Calculated properties

At the r2SCAN+rVV10 level, the reaction MoOCl4 → MoOCl3* + Cl* on H-covered Ru(0001) (1 ML, fcc sites) (1.01 nm² cell) (remark: the saddle may be that of another motion) shows a Mo-Cl distance at the transition state (a bond that the reaction breaks) of 3.41 Å, a lower bound on the transition state's imaginary frequency of 24 cm-1 and a zero-point correction to the transition-state energy (relative to the separated reactants) of -0.02 eV.
At the r2SCAN+rVV10 level, the reaction MoOCl4 → MoOCl3* + Cl* on bare TiC(100) (1.21 nm² cell) shows a Mo-Cl distance at the transition state (a bond that the reaction breaks) of 3.62 Å, a lower bound on the transition state's imaginary frequency of 55 cm-1 and a zero-point correction to the transition-state energy (relative to the separated reactants) of 0.02 eV.
According to r2SCAN+rVV10, the reaction MoO2Cl2 → MoO2Cl* + Cl* on amorphous HfO2 with 6.7 F per nm² (1.19 nm² cell) (remark: one patch of a glass that a learned potential made; the slab has a lower form) has a Mo-Cl distance at the transition state (a bond that the reaction breaks) of 2.33 Å and a lower bound on the transition state's imaginary frequency of 125 cm-1.